Simulation summary

| Formula | Symmetry | Method | Result |
|---|---|---|---|
| Fe$_{2}$Ta$_{2}$Y | I4/mmm | r²SCAN | ε$_{2}$ at 0.5 eV excluding the intraband (Drude) term 43; ε$_{2}$ at 0.75 eV excluding the intraband (Drude) term 41; ε$_{2}$ at 1 eV excluding the intraband (Drude) term 34; ε$_{2}$ at 1.25 eV excluding the intraband (Drude) term 29; ε$_{2}$ at 1.5 eV excluding the intraband (Drude) term 26; ε$_{2}$ at 2 eV excluding the intraband (Drude) term 22 |
| CrCoIr2 | Cmcm | r²SCAN | ε$_{2}$ at 3 eV excluding the intraband (Drude) term 28; ε$_{2}$ at 5 eV excluding the intraband (Drude) term 9.4 |
| ordered Ba$_{0.25}$Sr$_{0.25}$Ca$_{0.5}$Ag | R$\bar{3}$m | r²SCAN | ε$_{2}$ at 3 eV excluding the intraband (Drude) term 6.4; ε$_{2}$ at 5 eV excluding the intraband (Drude) term 3.4 |
| Ga$_{3}$MgRh$_{2}$ | Cmmm | r²SCAN | ε$_{2}$ at 3 eV excluding the intraband (Drude) term 6.2; ε$_{2}$ at 5 eV excluding the intraband (Drude) term 9.3 |
| GaMo$_{6}$Ru | Pm$\bar{3}$ | r²SCAN | ε$_{2}$ at 3 eV excluding the intraband (Drude) term 25; ε$_{2}$ at 5 eV excluding the intraband (Drude) term 14 |
| Ca3Cu4Al4 | I-43m | r²SCAN | ε$_{2}$ at 3 eV excluding the intraband (Drude) term 8.0; ε$_{2}$ at 5 eV excluding the intraband (Drude) term 4.5 |
| Ag$_{3}$S$_{4}$Te | I$\bar{4}$2m | r2SCAN+rVV10 | ε$_{2}$ at 0.5 eV excluding the intraband (Drude) term 8.0; ε$_{2}$ at 0.75 eV excluding the intraband (Drude) term 7.0; ε$_{2}$ at 1 eV excluding the intraband (Drude) term 2.3; ε$_{2}$ at 1.25 eV excluding the intraband (Drude) term 2.7; ε$_{2}$ at 1.5 eV excluding the intraband (Drude) term 3.3; ε$_{2}$ at 2 eV excluding the intraband (Drude) term 7.4 |
| Ca2Pt5Ga4 | Fmmm | r²SCAN | ε$_{2}$ at 0.5 eV excluding the intraband (Drude) term 80; ε$_{2}$ at 0.75 eV excluding the intraband (Drude) term 48; ε$_{2}$ at 1 eV excluding the intraband (Drude) term 33; ε$_{2}$ at 1.25 eV excluding the intraband (Drude) term 23; ε$_{2}$ at 1.5 eV excluding the intraband (Drude) term 21; ε$_{2}$ at 2 eV excluding the intraband (Drude) term 12 |
| CaLaPt$_{2}$Si$_{2}$ | P$\bar{3}$m1 | r²SCAN | ε$_{2}$ at 3 eV excluding the intraband (Drude) term 5.1; ε$_{2}$ at 5 eV excluding the intraband (Drude) term 5.3 |
| PdAg5Zn6 | Immm | r²SCAN | ε$_{2}$ at 0.5 eV excluding the intraband (Drude) term 46; ε$_{2}$ at 0.75 eV excluding the intraband (Drude) term 14; ε$_{2}$ at 1 eV excluding the intraband (Drude) term 5.4; ε$_{2}$ at 1.25 eV excluding the intraband (Drude) term 2.8; ε$_{2}$ at 1.5 eV excluding the intraband (Drude) term 1.8; ε$_{2}$ at 2 eV excluding the intraband (Drude) term 1.1 |
| La6Ir2SeS3 | C2/m | r2SCAN+rVV10 | ε$_{2}$ at 3 eV excluding the intraband (Drude) term 9.2; ε$_{2}$ at 5 eV excluding the intraband (Drude) term 7.9 |
| MnNb$_{2}$ | I4/mmm | r²SCAN | ε$_{2}$ at 3 eV excluding the intraband (Drude) term 23; ε$_{2}$ at 5 eV excluding the intraband (Drude) term 15 |
| CoMgNiSn | F$\bar{4}$3m | r²SCAN | ε$_{2}$ at 3 eV excluding the intraband (Drude) term 11; ε$_{2}$ at 5 eV excluding the intraband (Drude) term 8.6 |
| InPd$_{6}$Sr$_{2}$ | C2/m | r²SCAN | ε$_{2}$ at 0.5 eV excluding the intraband (Drude) term 46; ε$_{2}$ at 0.75 eV excluding the intraband (Drude) term 51; ε$_{2}$ at 1 eV excluding the intraband (Drude) term 32; ε$_{2}$ at 1.25 eV excluding the intraband (Drude) term 27; ε$_{2}$ at 1.5 eV excluding the intraband (Drude) term 24; ε$_{2}$ at 2 eV excluding the intraband (Drude) term 16 |
| Au$_{2}$Si$_{2}$Ti$_{5}$ | Cmce | r²SCAN | ε$_{2}$ at 0.5 eV excluding the intraband (Drude) term 89; ε$_{2}$ at 0.75 eV excluding the intraband (Drude) term 51; ε$_{2}$ at 1 eV excluding the intraband (Drude) term 42; ε$_{2}$ at 1.25 eV excluding the intraband (Drude) term 34; ε$_{2}$ at 1.5 eV excluding the intraband (Drude) term 28; ε$_{2}$ at 2 eV excluding the intraband (Drude) term 17 |
| CuLa$_{2}$Si$_{3}$Zn$_{4}$ | P$\bar{4}$m2 | r²SCAN | ε$_{2}$ at 0.5 eV excluding the intraband (Drude) term 39; ε$_{2}$ at 0.75 eV excluding the intraband (Drude) term 27; ε$_{2}$ at 1 eV excluding the intraband (Drude) term 35; ε$_{2}$ at 1.25 eV excluding the intraband (Drude) term 29; ε$_{2}$ at 1.5 eV excluding the intraband (Drude) term 25; ε$_{2}$ at 2 eV excluding the intraband (Drude) term 24 |